First-principles data

DD-RSH-CAM predicts that Ge substituting for Al (Ge_Al) in MgAl2O4 spinel (Fd-3m) (remark: this method missed its lab check) has a most positive stable charge state of 1 e and a q_min (lowest stable charge state) of -1 e. DD-RSH-CAM gives Si substituting for Al (Si_Al) in yttrium aluminum nitride (YAl3N4) (Cm) (atomically ordered alloy, substitution at the 2a Wyckoff site, 4 neighbouring N atoms, average site–N distance 1.96 Å) (remark: this method missed its lab check) a most positive stable charge state of 1 e and a q_min (lowest stable charge state) of -1 e. r2SCAN with HSE06 band edges predicts that Mg substituting for Al (Mg_Al) in indium aluminum nitride (InAl7N8) (Cm) (atomically ordered alloy, substitution at the 2a Wyckoff site, 4 neighbouring N atoms, average site–N distance 1.91 Å) (remark: a further charge may be stable; this method missed its lab check) has a most positive stable charge state of 0.00 e and a q_min (lowest stable charge state) of -1 e. DD-RSH-CAM gives Mo substituting for C (Mo_C) in 4H-SiC (P63mc) (at the 2b Wyckoff position with 4 Si nearest neighbours, average distance 1.88 Å) a most positive stable charge state of 3 e and a q_min (lowest stable charge state) of -1 e. r2SCAN+rVV10 with HSE06 band edges gives Hf substituting for Sb (Hf_Sb) in rhombohedral Sb2Te3 (remark: a further charge may be stable; this method missed its lab check) a most positive stable charge state of 1 e and a q_min (lowest stable charge state) of 0.00 e. DD-RSH-CAM gives interstitial H in diamond-cubic Ge (Fd-3m) (remark: this method missed its lab check) a most positive stable charge state of 1 e and a q_min (lowest stable charge state) of -1 e. DD-RSH-CAM predicts that Sb substituting for Si (Sb_Si) in alpha-quartz SiO2 (P3221) (remark: this method missed its lab check) has a most positive stable charge state of 1 e and a q_min (lowest stable charge state) of -3 e. r2SCAN with HSE06 band edges predicts that Ga on Ce's site in ceria (CeO2) (Fm-3m) (remark: this method missed its lab check) has a most positive stable charge state of 3 e and a q_min (lowest stable charge state) of -1 e. HSE06 hybrid DFT predicts that interstitial K in zinc-blende GeSi (F-43m) (remark: a lower state may be missing; this method missed its lab check) has a most positive stable charge state of 1 e and a q_min (lowest stable charge state) of 0.00 e. DD-RSH-CAM gives an interstitial Zn atom (Zn_i) in YAG (Y3Al5O12) (remark: a further charge may be stable; a lower state may be missing; this method missed its lab check) a most positive stable charge state of 2 e and a q_min (lowest stable charge state) of 0.00 e. r2SCAN with HSE06 band edges predicts that As substituting for Si (As_Si) in GeSi3 (P-4m2) (ordered alloy, host site 2g (neighbors: 2 × Si, 2 × Ge, ⟨d⟩ = 2.38 Å)) (remark: a further charge may be stable; this method missed its lab check) has a most positive stable charge state of 1 e and a q_min (lowest stable charge state) of 0.00 e. HSE06 hybrid DFT gives an interstitial B atom (B_i) in tetragonal MgF2 (remark: a lower state may be missing; this method missed its lab check) a most positive stable charge state of 3 e and a q_min (lowest stable charge state) of -1 e. DD-RSH-CAM predicts that B on Zr's site in HfZrO4 (P-1) (an ordered alloy) (remark: this method missed its lab check) has a most positive stable charge state of 3 e and a q_min (lowest stable charge state) of -1 e. DD-RSH-CAM predicts that an interstitial H atom (H_i) in monoclinic As2Se3 (remark: a lower state may be missing; this method missed its lab check) has a most positive stable charge state of 1 e and a q_min (lowest stable charge state) of -1 e. r2SCAN+rVV10 with HSE06 band edges predicts that interstitial Al in zinc-blende InSb (F-43m) (remark: a lower state may be missing; this method missed its lab check) has a most positive stable charge state of 1 e and a q_min (lowest stable charge state) of 0.00 e. r2SCAN+rVV10 with HSE06 band edges predicts that Ti substituting for Sn (Ti_Sn) in α-SnO (P4/nmm) (remark: a further charge may be stable; this method missed its lab check) has a most positive stable charge state of 1 e and a q_min (lowest stable charge state) of 0.00 e.